Computed values

Crystal; Symmetry; System; Theory; Remark; Result; expt.
rhombohedral MgZr2TiC2N2; R-3m; -; r2SCAN meta-GGA; -; V/N 12 A^3/atom; -
HfGa23Al8Sb32; Imm2; -; r2SCAN+rVV10; the magnetic order is undecided; "largest atom-resolved magnetic moment 0.34 Bohr magnetons; net magnetization 0.00 T; absolute value of the spin polarization at E_F 0.00 %; FM stabilisation energy against the most favourable competing order -3 meV per magnetic atom"; -
trigonal InCrNbO7; P-3; -; DD-r2SCANH with spin-orbit coupling; -; smallest vertical gap relative to the band gap E_g, both from DD-r2SCANH 0.08 eV; -
rhombohedral AlRhO3; R3c; ion: Cu, by: interstitial, directions: 1; a search for hops corrected in HSE06 (with a learned potential, which alone relaxed some or all structures); -; copper interstitial migration energy along the most favorable pathway (HSE06) 2.26 eV; -
monoclinic Y2Hf3N6; C2/m; -; r2SCAN meta-GGA; -; bulk modulus 186 GPa; -
orthorhombic Cs2TlBiS3; Pnma; -; r2SCAN+rVV10; -; "shear modulus of elasticity 5 GPa; E 13 GPa"; -
rhombohedral LuHf2Os6; R-3m; (11-20) face; r2SCAN meta-GGA; -; workfunction 4.3 eV; -
rhombohedral KSn6Ge24MoTe32; R3m; -; r2SCAN+rVV10; -; calculated electronic band gap 0.1 eV; -
CsSc13Hf6S32; P2/m; -; r2SCAN+rVV10; -; "shear modulus of elasticity 15 GPa; E 38 GPa"; -
trigonal CdZn4Te5; P3m1; -; HSE06 hybrid DFT; -; calculated electronic band gap 1.9 eV; -
tetragonal HfZn2Al; P4/mmm; -; r2SCAN meta-GGA; -; "density 8.68 g/cm^3; ΔE vs. competing phases -12 meV atom⁻¹; cohesive energy E_c 3.60 eV/atom; density of states at the Fermi level 0.27 per eV per atom"; -
tetragonal Sr5Ge3; I4/mcm; (112) face; r2SCAN meta-GGA; -; molecular CH4 adsorption energy (DFT, r2SCAN) -0.15 eV; -
orthorhombic LiPaO3; Cmcm; -; HSE06 hybrid DFT; -; calculated direct band gap 4.48 eV; -
tetragonal vanadium diarsenide; I4/mcm; -; r2SCAN meta-GGA; -; "density 6.83 g/cm^3; ΔE vs. competing phases 104 meV atom⁻¹; cohesive energy E_c 3.81 eV/atom; density of states at the Fermi level 0.24 per eV per atom"; -
tetragonal Ta5Tl2Te2; I4/mmm; -; DFT (PBEsol); -; "shear modulus of elasticity 28 GPa; E 72 GPa"; -
cubic Mg3Ga10Ge3P16; P-43n; -; r2SCAN meta-GGA; -; bulk modulus 81 GPa; -
TlSc3O5; Pnma; -; HSE06 hybrid DFT; -; calculated electronic band gap 3.6 eV; -
rhombohedral Y6Pt7Cu; R-3; -; r2SCAN meta-GGA; -; formation energy per atom -1.2 eV/atom; -
tetragonal RaBaCuScO3Te; P4/nmm; (001) face; HSE06, as a correction to r2SCAN+rVV10; about 1.0 eV more on a face of like energy; "ionisation energy calculated with HSE06 2.47 eV; E_vac − E_CBM (HSE06, most stable face) 0.39 eV"; -
Cu2IBr3; Imm2; -; r2SCAN meta-GGA; the magnetic order is undecided; "largest atom-resolved magnetic moment 0.22 Bohr magnetons; net magnetization 0.00 T; absolute value of the spin polarization at E_F 0.00 %; FM stabilisation energy against the most favourable competing order -3 meV per magnetic atom"; -
cubic Lu4BiSb3; Pm-3m; -; r2SCAN meta-GGA; -; V/N 28 A^3/atom; -
tetragonal Nb20WO53; P4/m; -; r2SCAN meta-GGA; -; net spin moment 0.0 μB per atom; -
tetragonal diindium triselenide; I41/amd; -; r2SCAN+rVV10; -; formation energy per atom -0.7 eV/atom; In2Se3 (phase not stated): formation enthalpy -326.4 kJ/mol (298.15 K)
rhombohedral Cs2Zr7Ta2C6Bi4; R-3; -; r2SCAN meta-GGA; -; "surface energy γ of the lowest-energy face in its most stable termination 0.06 J/m^2; work function of the most stable termination of the lowest-energy surface 0.79 eV"; -
ThSiO4; I41/amd; (100) surface; r2SCAN meta-GGA; -; specific surface energy 0.9 J/m^2; -
BaCaGa4O8; Imm2; Sn on Ga's site; the study of a defect (r2SCAN, against HSE06's band edges); -; E_form (mid-gap Fermi level, growth conditions favoring the defect) 0.42 eV; -
YAl3Se6; P-31c; -; r2SCAN meta-GGA; -; calculated electronic band gap 3.2 eV; -
β-NbPd3; -; (001) face; r2SCAN meta-GGA; -; specific surface energy 2.0 J/m^2; -
tetragonal Sr2Bi2O4Se; I4/mmm; -; r2SCAN+rVV10; -; formation energy per atom -2.0 eV/atom; -
tetragonal Nb2In4Al; P4/mbm; slab: large; r2SCAN meta-GGA; −1.60 eV on another face; ΔE_N* (r2SCAN) -1.92 eV; -
rhombohedral Gd4IrTe3; R-3m; -; r2SCAN+rVV10; -; net spin moment 0.0 μB per atom; -
triclinic Mg7PtMo16O56; P1; -; HSE06 hybrid DFT; -; density 3.52 g/cm^3; -